DFT results

B2 NiMn in Pm-3m, +4.5% uniaxial strain along [001] / MEAM (force field) / lowest optical phonon at the zone centre (negative if imaginary) 302.9 cm⁻¹
SrCaZnTeO6 in Cm / HSEsol+SOC (remark: without LO-TO splitting) / top optical phonon 779 cm⁻¹
LaLuCo2Si2 in Imma, +2.4% uniaxial strain along [100] / PET-OMat-S (machine-learned potential) (remark: doubtful: it relaxed to a cell whose proportions differ from the given one's by over 8%) / lowest optical phonon at the zone centre (negative if imaginary) 82.66 cm⁻¹
RhAgCs₂F₆ in Fm-3m, No. 225 / BLYP / volume 18.9 Å³ per atom